DFT results

r²SCAN molecular dynamics run on pristine monoclinic HfO2(-111), one impact of a neutral 75 eV Ar atom, incident along the normal, aimed at a point 0.1 Å from the highest Hf atom, on a line that passes 1.69 Å from O at the top and 0.10 Å from Hf 0.9 Å below the top, slab at 0 K, depths below the host's highest atom, negative above it (remark: the pseudopotentials make the closest collision's repulsion too high; one trajectory, not a mean) finished: depth z of the projectile 20.8 fs into the simulation = -0.31 Å, depth z of the projectile 27.3 fs into the simulation = -0.97 Å, depth z of the projectile 32.6 fs into the simulation = -1.61 Å, depth z of the projectile 37.8 fs into the simulation = -2.26 Å, depth z of the projectile 43 fs into the simulation = -2.90 Å
scalar-relativistic r²SCAN run on pair of neutral Cl and Nb atoms in vacuum, lowest electronic state found, interaction energy divided by the bare nuclear Coulomb repulsion (remark: not checked against measurements) finished: screening function φ(2 Å) = -0.000719
HSE06 on r²SCAN geometries run on non-crystalline InGaZnO4, O atom (neighbours Ga at 1.92 Å (which has 4 O), Ga at 2.12 Å (5 O), In at 2.16 Å (5 O), In at 2.22 Å (5 O); 3.6 Å from the defect) at interstitial H (charge -1; as H on metal; nearest metals Zn at 1.7 Å, In at 1.9 Å, Zn at 2.6 Å, Zn at 3.4 Å and Ga at 3.4 Å) (remark: such values missed their lab check; a learned potential made the glass; usually not the lowest form at this charge) finished: C_Q (e²qQ/h) of ¹⁷O = 3.06 MHz, ηQ = 0.34
r2SCAN run on β-Si3N4 [P63/m], interstitial O, net spin 0 μB at charge 0 and 1 μB at charge -1 (remark: one charge is never the lowest (negative U); from an extrapolated curve; such values missed their lab check) finished: reorganization energy in charge state 0, from the optimized geometry of charge state -1 = 2.26 eV, Huang–Rhys factor S for relaxation in charge state 0 from the geometry of charge state -1 = 25, reorganization energy in charge state -1, from the optimized geometry of charge state 0 = 3.65 eV, Huang–Rhys factor S for relaxation in charge state -1 from the geometry of charge state 0 = 65
rev-vdW-DF2 run on B2* → 2 B* on the Si-terminated (111) surface of CoSi2 (remark: not checked against measurements) finished: energy change of the surface reaction, each species adsorbed on its own = 0.85 eV
HSE06-D3(BJ)//r²SCAN+rVV10 run on bare r-SnO2(110) (r = rutile), reaction Sn(acnac)* + Hacnac(g) → Sn(acnac)2* + H* (on O) (acnac = 4-iminopent-2-en-2-olate) at a top Sn atom (originally bonded to 5 O), surface area of 1.29 nm² per cell (remark: not checked against measurements; a state may be metastable; sensitive to the slab's thickness) finished: reaction energy of the ligand uptake step = 0.05 eV
transition-state theory on optB88-vdW//r²SCAN+rVV10 (no better than guessing on published processes) run on bare TiN(100) versus amorphous Si3N4 with 4.3 NH2 and 4.3 NH per nm², initial uptake of bis(ethylcyclopentadienyl)ruthenium after the inhibitor trimethoxy(propyl)silane (100 Pa; a full layer wherever it stays), precursor at 10 Pa (remark: r2SCAN+rVV10 missed its lab check on sticking probabilities; first steps on ideal surfaces, not a film's selectivity; one patch of a glass that a learned potential made; the limits are for a further step that takes 1 s or no time; the slab has a lower form; this approach missed its lab check on selectivity) finished: lower limit of log10 of the uptake rate on TiN(100) over that on Si3N4 at 250 °C = 11.6, lower limit of log10 of the uptake rate on TiN(100) over that on Si3N4 at 350 °C = 9.8, upper limit of log10 of the uptake rate on TiN(100) over that on Si3N4 at 250 °C = 13.9, upper limit of log10 of the uptake rate on TiN(100) over that on Si3N4 at 350 °C = 11.8
r2SCAN run on amorphous oxide of Ga and Zn in the atomic ratio 1:2, Zn atom (bonded to 4 O; 2.89 Å from the defect) at interstitial H (charge +1; as a hydroxyl; nearest metals Zn at 2.5 Å, Zn at 2.5 Å, Zn at 2.7 Å, Zn at 2.9 Å and Zn at 3.2 Å) (remark: not checked against measurements; a learned potential made the glass; includes a lasting rearrangement of the glass; without the cell's charged background, about 0.2 eV higher per unit of positive charge; with the core hole its sign may differ) finished: Zn 1s binding energy shift in the initial-state approximation, relative to the Zn mean in the pristine film = 0.12 eV, initial-state zinc 1s core-electron binding energy minus that of the same atom without the defect = 0.16 eV
harmonic transition-state theory on r²SCAN+rVV10//rev-vdW-DF2 run on splitting of surface-bound CH2NH into surface-bound CH2 and NH on the nitrogen-terminated (10-11) face of the epsilon phase of TaN (remark: the same calculation in rev-vdW-DF2 missed its lab check on barriers) finished: log10 of the forward rate constant in s⁻¹ at 200 °C = -1.5, log10 of the forward rate constant in s⁻¹ at 300 °C = 1.1, log10 of the forward rate constant in s⁻¹ at 400 °C = 3.0, log10(k_rev/s⁻¹) at 300 °C, per site at unit coverages = -6.9, log10 of the reaction probability per incident gas molecule at 300 °C = 0.0
transition-state theory on optB88-vdW//r²SCAN+rVV10 run on a-SiO2 with a surface OH coverage of 4.1 per nm², reaction [C4H10O2Si]H* + HfCp(NMe2)3 → [C4H10O2Si]Hf(C5H5)(NMe2)2* + HNMe2 (HfCp(NMe2)3 = (cyclopentadienyl)tris(dimethylamido)hafnium) at a full inhibitor layer of butyltrihydroxysilane (bound by Si(nBu)(OH)3 + H* → SiC4H11O2* + H2O; 2.8 per nm²), 1.45 nm² surface unit cell, gas-phase pressure of 10 Pa (remark: not checked against measurements; from a constrained structure, not a true saddle; one patch of a glass that a learned potential made; the slab has a lower form; the true top may be higher; with estimated vibrations) finished: Ea(from adsorbed state, 250 °C) in the Arrhenius rate law = 0.70 eV, lg(k/s⁻¹) for the reaction starting from the adsorbed state, 250 °C = 3.5, base-10 logarithm of the reverse rate coefficient in s⁻¹ at 250 °C = -0.1, log10 of the reactive sticking coefficient at 250 °C = -3.9
LAK on r²SCAN geometries run on non-crystalline In–Ga–Zn oxide with [In]:[Ga]:[Zn] = 3:1:2, O atom (bonded to 1 In, 1 Ga and 1 Zn; to 2 In, 1 Ga and 1 Zn without the defect; 2.42 Å from the defect) at an O vacancy (charge 0; the missing O was bonded to 2 In and 1 Ga; nearest metals In at 1.5 Å, In at 1.6 Å, Ga at 2.9 Å, Ga at 3.1 Å and In at 3.4 Å) (remark: such values missed their lab check; a learned potential made the glass; it may ionize in a larger cell; includes a lasting rearrangement of the glass) finished: C_Q (e²qQ/h) of ¹⁷O = 4.55 MHz
r2SCAN run on GaAs [F-43m], As vacancy at the Ga core of the 30° Shockley partial, Burgers vector 1/6⟨112⟩, line along ⟨110⟩, glide plane (111), core structure: glide set, with its core atoms paired along the line, one defect per 16.0 Å of line (remark: not checked against measurements; includes the potential of a charged line, which depends on the cell) finished: Fermi level above the bulk VBM at which the defect at the core changes between charge states +1 and -1 = 0.57 eV
PBE0-D3(BJ)//ωB97X-D3(BJ) run on the gas-phase dissociative electron attachment e⁻ + SiFI → SiF + I⁻ (remark: not checked against measurements) finished: 0 K thermochemical threshold energy = 0.15 eV
r²SCAN molecular dynamics run on (0001) graphite surface, one impact of a neutral 5 eV Ar atom, target at 0 K, bombarded at 45° to the normal, line of incidence 2.00 and 1.01 Å from two C atoms in the top surface plane (remark: not checked against measurements; the total energy wasn't well conserved; one trajectory, not a mean) finished: kinetic energy of the reflected argon atom = 2.77 eV, retained energy fraction of reflected Ar = 55.4 %
transition-state theory on RPBE//r²SCAN+rVV10 run on clean Si(001)-2×1, reaction AsH2C(CH3)3(g) → AsHC(CH3)3* + H* (dissociative adsorption; AsHC(CH3)3 goes to the Si atom and H to the Ge atom) at the two atoms of one dimer (bare Si and bare Ge), 2.36 nm² cell (remark: r2SCAN+rVV10 missed its lab check on barriers) finished: log₁₀ of the first-order rate constant for reaction from the adsorbed state, in s⁻¹, at 400 °C = 8.1, log₁₀ of the first-order rate constant for reaction from the adsorbed state, in s⁻¹, at 600 °C = 9.2, log₁₀ of the first-order rate constant for reaction from the adsorbed state, in s⁻¹, at 800 °C = 9.9, log₁₀ of the first-order rate constant for reaction from the adsorbed state, in s⁻¹, at 1000 °C = 10.4
r²SCAN+rVV10 run on amorphous silicon oxycarbide with 9% C and no H (modelled as Si42C10O64), reaction Si-C + H2 → Si-H + H-C of one molecule with one Si-C bond, at one 2.05 Å bond picked for a low transition state, with the attacked Si bonded to 2 O and 2 C, and the leaving C to 4 Si at angles of 100°, 101° and 113° to the bond, in the product (remark: the glass is a bond-switching model) finished: Bader effective charge of the Si being attacked = 2.99 e, QTAIM charge of the leaving C atom = -2.13 e, Bader charge on the attacking H atom of the molecule = -0.65 e, Bader effective charge of the H atom that undergoes transfer = 0.05 e